With DFT-PBEsol, we obtain for Zr2CrMnFe2 in C2/m a formation energy referenced to the R-3m phases of Zr2CrMn3 and Zr2CrFe3 of -2.166 meV atom⁻¹, a Poisson's ratio from the Hill-averaged bulk and shear moduli of 0.354, an aggregate compressional wave velocity V_P of 5.660 km/s, a transverse elastic wave velocity in the polycrystal of 2.692 km/s and a Debye temperature from elastic constants of 375.1 K.